DFT results

[HSE06 ΔSCF on r2SCAN+rVV10 geometries] low-quartz SiO₂(0001), bare, siloxane-terminated, N atom (in C3H8N; bonded to 2 C, and to 2 Si of the surface) of the adsorbed product of the step Hf(NEtMe)4 → Hf(NEtMe)3* + NEtMe*, adsorption density 0.70 nm⁻² (remark: not checked against measurements; the product may have lower forms): N 1s core-level shift relative to N bonded to 2 C and one Hf in gas-phase Hf(NEtMe)4 = 3.57 eV
[HSE06] a Ga dangling bond (backed by three N) with added Br near the interface of Si3N4 on the polar faces of GaN, 0.6 Å into the GaN from interface 1, the Ga face, (0001), of GaN against Si3N4 (remark: one site in one model; the passivant also bonds to other atoms): total spin moment in charge state 0 = 0.00 Bohr magnetons, shortest bond distance from the Br atom, to a neighbouring Ga, charge state 0 = 2.275 angstrom, atomic charge of Br in the intrinsic atomic orbital basis, charge state 0 = -0.02 e